## gas-phase formation of Hf(CH3)I3 and In(CH3)2I from HfI4 and In(CH3)3 via ligand exchange
transition-state theory with Eckart tunneling on r2SCAN-D4//ωB97X-D3(BJ) results
remark: not checked against measurements; overstated, as the saddle lies below the reactants
base-10 logarithm of the limiting high-pressure rate constant k∞ in cm³ molecule⁻¹ s⁻¹ at 100 °C: -14.1
base-10 logarithm of the limiting high-pressure rate constant k∞ in cm³ molecule⁻¹ s⁻¹ at 200 °C: -14.4
base-10 logarithm of the limiting high-pressure rate constant k∞ in cm³ molecule⁻¹ s⁻¹ at 300 °C: -14.5
base-10 logarithm of the limiting high-pressure rate constant k∞ in cm³ molecule⁻¹ s⁻¹ at 400 °C: -14.6

## W(110) (clean surface), C atom (bonded to H, 2 C and Ru; one of 2 alike) of intact adsorbed tricarbonyl(1,3-cyclohexadiene)ruthenium, coverage 0.88 × 10¹⁴ cm⁻²
PBEsol ΔSCF on r2SCAN+rVV10 geometries results
remark: not checked against measurements; partly dissociated, with a bond stretched by over 18%
core-level C 1s binding-energy shift (relative to C bonded to H, 2 C and Ru in gaseous Ru(chd)(CO)3, a mean over 2 such atoms, after adding the adsorbate-free surface's work function): -1.43 eV

## θ-Al2O3, Si(Al)-N(O) associate, ground-state configuration in each charge state
HSE06 hybrid DFT results
remark: the pair may not be bound; not checked against measurements
algebraically smallest eigenvalue of Pij, the elastic dipole tensor, in the +2 charge state with EF at the valence-band edge (positive if the crystal expands): -11.8 eV
elastic dipole P_mid (intermediate eigenvalue, positive for outward expansion of the crystal), charge +2, EF = VBM: 5.6 eV
largest eigenvalue of the defect force-dipole tensor at charge +2, with the Fermi level at the valence band edge (positive when the defect expands the lattice): 10.7 eV

## Zn substituting for Al at the Σ3 (111)[1-10] symmetric tilt grain boundary in CsCl-type NiAl, segregant areal density 1.76 nm^-2
r2SCAN + Landauer transport results
remark: this method missed its lab check on pure metals' clean boundaries; the solute hardly binds there; the solute's site lies off the boundary plane; may not be converged
excess specific resistance relative to the clean boundary: 0.031 fΩ m²
RA: 0.730 fΩ m²
electron reflection coefficient R (mean): 44.1 %
conductance per area from the Landauer formula: 0.6040 ×10¹⁵ S/m²

## reactant complex of the gas-phase protolysis Al(CH3CH(CH3)O)(CH3)2 + CH3OH → Al(CH3O)(CH3)2 + CH3CH(CH3)OH, singlet state
ωB97X-D3(BJ) results
H–O separation for the bond created by the reaction: 2.04 Å
bond order (Mayer) of the H–O bond formed on going from reactants to products: 0.04

## wurtzite AlN, Cl(N) center, net magnetization 0 μB (q = +2), 1 μB (q = +1)
HSE06 hybrid DFT results
double donor level (2+/+) above Ev: 4.68 eV
double donor level (2+/+) below Ec: 0.91 eV

## silicon dangling bond with two Si neighbors and one O neighbor, near the interface between Si(001) and HfO2, 0.4 Å into the Si from interface 1, the upper (001) face of Si against HfO2, total charge 0, reaction: Si-F + H2O → Si-OH + HF
HISS results
remark: one path at one site in one model; an end point may not be fully relaxed; the climb out of an intermediate well exceeds this barrier; more than one step, with one saddle converged; not checked against measurements
reverse reaction barrier: 0.05 eV

## amorphous InGaZnO4, O atom (bonded to 2 In and 2 Ga; 3.61 Å from the defect) at an O vacancy with one H 3.5 Å away (charge -1; as H on metal; the missing O was bonded to 3 In and 1 Ga; the metals nearest to the vacant site are In at 1.6 Å, In at 1.8 Å, In at 2.2 Å, Zn at 3.5 Å and Ga at 3.6 Å)
HSE06 on r2SCAN geometries results
remark: such values missed their lab check; a learned potential made the glass; metals trap two of the electrons, and in HSE06 such forms are almost never as stable as charge +1; the sign means little, as η is near 1
oxygen-17 quadrupolar coupling C_Q: 1.41 MHz

## Pt2Si (space group I4/mmm), freestanding 0.61-nm-thick (112)-oriented thin film, decomposed using atomic-sphere projections, conduction along [11-1] at 300 K, film of 3 atomic planes
r2SCAN meta-GGA results
G_layer/G_total (ballistic, layer 1 from the top, Pt/Si): 36.6 %
G_layer/G_total (ballistic, layer 2 from the top, Pt/Si): 26.7 %

## 4H-SiC (space group P6_3mc), Ti(Si)-Si(C) associate, 4H polytype, charge +1, spin 1/2, on the quasi-cubic site of C and the quasi-cubic site of Si, about C3v symmetry, nucleus: Si with 4 C at 1.88 to 2.00 Å, 6.66 Å from the atom with the most spin
PBEsol on HSE06 geometries results
∫(ρ↑ − ρ↓) dV over the atom's Voronoi cell: 0.013 electrons

## otherwise H-covered Ge(110), reaction CH3* + H* → CH4(g) (recombinative desorption) at two top atoms that face each other across a trough (Ge-CH3 and Sn-H), 1.36 nm² cell
HSE06-D3(BJ)//r2SCAN+rVV10 with a ωB97M-V cluster correction results
remark: not checked against measurements
ΔE to the non-interacting products (reaction energy): 1.42 eV
reaction energy with products still adsorbed: 1.13 eV
desorption energy of the volatile product: 0.29 eV

## HfZrO4 (space group Pc), V(O)-Ga(Hf) associate, polar orthorhombic phase, Hf and Zr in alternate (001) planes, charge -3, on the O site with 2 Hf at 2.04 to 2.14 Å and 1 Zr at 2.17 Å, atom: Ga with 2 O at 1.99 to 2.05 Å, 1 Hf at 2.81 Å and 1 Zr at 2.90 Å, part of the defect
PBEsol ΔSCF on r2SCAN geometries results
remark: such values missed their lab check, which had only other elements
Ga 2p core-level binding energy shift relative to substitutional Ga on the Hf site in charge state -1: -1.43 eV

## Sn at the Σ9 (114)[1-10] symmetric tilt grain boundary in fcc Ir, substitutional solute on the Ir site, 0.8 atoms nm⁻²
r2SCAN meta-GGA results
remark: a lower structure may exist
d_min(Sn-Ir): 2.75 Å
Q_Bader of solute Sn: 1.09 e
GB expansion along the plane normal, referenced to the clean GB: 0.03 Å

## wurtzite GaN (space group P6_3mc), Mg(Ga)-Be(Ga) associate, net magnetization 1 μB (q = -1), 0 μB (q = -2)
HISS results
remark: the pair isn't bound at some charges; such values missed their lab check
spectral width of the emission at T = 0 K (e⁻ capture, initial q = -1): 0.52 eV
emission FWHM at 0 K for hole capture in charge state -2: 0.42 eV

## ZnTe (space group F-43m), Pd(Zn) center, at the chemical-potential limit giving the lowest formation energy, Δμ(Pd) = -0.45 eV, Δμ(Zn) = -0.77 eV (elemental references)
r2SCAN+rVV10 with HSE06 band edges results
remark: the defect may not keep this charge in a larger cell; not checked against measurements
formation energy at the VBM for charge state +2: 1.65 eV

## gaseous AlCl(NEtMe), name: chloro(ethylmethylamido)aluminium
binary-encounter-Bethe (BEB) theory on Hartree-Fock orbitals with an ωB97M-V threshold results
remark: this method missed its lab check
peak total electron-impact ionisation cross-section: 16.3 Å²

## 2D PbSnSSe sheet with the SnS prototype structure, Sn and S on the upper face and Pb and Se on the lower face, diagonally polarized form, fully relaxed
r2SCAN+rVV10 results
remark: not checked against measurements
total energy with respect to the polar structure: 21.83 meV per 4-atom cell

## alpha-cristobalite SiO2 (101) surface carrying 4.9 × 10¹⁴ single silanols/cm², gain peak (mostly the symmetric C-H stretch of CH3 bonded to Hf) in the infrared difference spectrum (after less before, reacting groups only, field normal to the surface, 20 cm-1 line width) of the step O-H* + Hf(MeCp)2Me(OMe) → O-Hf(MeCp)2Me* + MeOH, A_cell = 1.6 nm²
r2SCAN+rVV10 results
remark: such values missed their lab check in r2SCAN+rVV10; the product may have lower forms
harmonic wavenumber: 2972 cm^-1

## aqueous-phase Si–C scission by HF2⁻ in the Si(OH)3-CH2Si(OH)3 cluster model of SiC or SiCO, 3 additional explicit water molecules, 1 M etchant, associative mechanism
r2SCAN-D4/SMD//B3LYP-D4 results
remark: this method missed its lab check
maximum Gibbs energy rise from the reactants or any minimum to a later transition state at 25 °C: 123.3 kJ mol⁻¹
log₁₀(k_TST/s⁻¹) per bond (25 °C, [etchant] = 1 M): -8.8

## the second transition state in the aqueous cleavage of the In-P bond of In(OH)2(H2O)-PH2 (a cluster model of InP) by acetic acid, 3 further explicit waters, etchant at 1 mol/L, a path on which the metal first binds the new group; at this point: In-O forms
ωB97M-V/SMD//B3LYP-D4 results
WBI(In–P_leaving): 0.89
IAO charge on the central In atom: 1.31 e
charge of the departing P atom in the intrinsic atomic orbital basis: -0.29 e
WBI of the forming In–O bond: 0.13

## MoH2Cp2 adsorbed on Mo(110) precovered with 1.1 (Cp) per nm², lateral cell area: 1.75 nm²
RPBE//rev-vdW-DF2 results
remark: the same calculation in rev-vdW-DF2 missed its lab check on clean surfaces; an adsorbate's ring lies on the surface, and has nearly left its metal; it may split as it lands; an adsorbed state may be short-lived
ΔE_ads relative to the clean surface (positive = weaker adsorption): 0.53 eV

## the gas-phase protolysis Ta(CH3O)2(NH2)3 + NH3 → Ta(CH3O)(NH2)4 + CH3OH
r2SCAN-D4//ωB97X-D3(BJ) results
remark: the same calculation in ωB97M-V missed its lab check on activation energies; the saddle lies below the separated products
singlet TS enthalpy relative to isolated reactants (T = 298 K): 35.5 kJ mol⁻¹

## gas-phase reaction Cu(hfac)(PF3) → Cu(hfac) + PF3, hfac: hexafluoroacetylacetonato
a collision-limit estimate on PBE0-D3(BJ) results
remark: not checked against measurements
upper-bound log10 k(p→∞) at 200 °C, with k in s⁻¹: 2.6

## bare monoclinic ZrO2(-111), band of the antisymmetric C-H stretch of CH3 bonded to N (the higher in wavenumber of 2 such; one mode per cell) at the reacting site after the step SiMe3(NMe2) → SiMe3* + NMe2*, 1.3 nm² cell
DFT (PBEsol) results
remark: such values missed their lab check in r2SCAN+rVV10; the product may have lower forms
harmonic wavenumber: 2999 cm^-1

## HfSiO4 in non-crystalline form, reaction Hf-O + CH3OH → Hf-OCH3 + H-O of one molecule with one Hf-O bond, at one representative 2.11 Å Hf–O bond, attacked Hf coordinated by 6 O, leaving O by 1 Si and 2 Hf at 92° and 135° to that bond
r2SCAN+rVV10 results
remark: a learned potential made the glass; the attacked bond doesn't fully break
computed E_LUMO − E_HOMO at Γ for the TS cell: 4.22 eV
computed cell bandgap at the Γ point after the reaction: 4.40 eV

## cubic Y2O3 (space group Ia-3), Si on Y's site next to a vacancy of Y, charge -1, spin 1/2, on the Y site with 6 O at a mean 2.28 Å and the Y site with 6 O at a mean 2.28 Å, about C1 symmetry, nucleus: O with 1 Si at 1.68 Å and 3 Y at 2.53 to 2.87 Å, 2.72 Å from the atom with the most spin
HSE06 hybrid DFT results
remark: this charge is never the stable one
principal component of A(¹⁷O) with the smallest absolute value: -1.82 MHz
¹⁷O principal hyperfine coupling constant (middle by magnitude): -2.00 MHz
principal component of A(¹⁷O) with the largest absolute value: -30.5 MHz
core contribution to the ¹⁷O Fermi contact term: 7.86 MHz

## hcp Hf (30-31)[1-210] symmetric tilt grain boundary
DFT (PBEsol) results
remark: the same calculation in r2SCAN missed its lab check
EGB: 0.721 J m-2

## 3-atom Pd cluster on θ-TaN(0001) with a full layer of NH in the sites of the next N, most stable cluster geometry obtained, surface reaction not included
r2SCAN+rVV10 results
remark: this method missed its lab check; the program warned about an electronic state; the slab's magnetism may be an artefact; this method wrongly makes the bulk metal magnetic; an idealized termination
energy per atom relative to the bulk metal: 2.38 eV

## (110) ZnF2 surface, reaction Zn* + F* + Hdmae(g) → Zn(dmae)* + HF(g) (dmae = 2-dimethylaminoethoxide) at a top Zn atom (originally bonded to 5 F), A = 1.65 nm² per surface cell
HSE06-D3(BJ)//r2SCAN+rVV10 results
remark: not checked against measurements
reaction energy of the ligand's uptake: -1.08 eV

## amorphous indium gallium zinc oxide with an atomic ratio of In:Ga:Zn = 2:1:1, O atom (bonded to 1 In, 1 Ga and 2 Zn; 2.96 Å from the defect) at an O vacancy holding one H (charge -1; as H on metal; the missing O was bonded to 3 In and 1 Zn; nearest metals In at 1.8 Å, In at 2.1 Å, Zn at 2.2 Å, In at 2.3 Å and Ga at 3.2 Å)
HSE06 on r2SCAN geometries results
remark: such values missed their lab check; a learned potential made the glass; it may ionize in a larger cell; metals trap two of the electrons, and in HSE06 such forms are almost never as stable as charge +1
oxygen-17 quadrupolar coupling C_Q: -2.87 MHz

## the reaction HfHCpCl* → HfH(Cp)* + Cl* on Hf/N-terminated HfN(100)
RPBE//rev-vdW-DF2 results
activation energy (Ea) relative to the adsorbed reactant state: 0.89 eV

## amorphous Ga-Zn-O with Ga:Zn = 5:1, O atom (neighbours Ga at 1.86 Å (which has 5 O), Zn at 1.96 Å (5 O), Zn at 1.97 Å (4 O), Ga at 2.14 Å (5 O)), melt-quench model no. 1, without defects, 1 eV smearing, energy calibration from the experimental ZnO peak position
r2SCAN with half a core hole results
remark: such values missed their lab check; a learned potential made the glass
rising-edge energy at 0.25 Mb in the O K-edge absorption spectrum: 532.73 eV
absorption-weighted mean photon energy ⟨E⟩ at the O K edge from 528 to 548 eV: 539.82 eV
O K-edge XAS peak position (1st of 4 peaks): 534.9 eV
O K-edge photoabsorption peak location (no. 2 of 4): 539.4 eV
energy of the 3rd of 4 peaks in the O K-edge XAS spectrum: 541.4 eV
4th peak energy in O K-XANES (of 4 peaks): 543.0 eV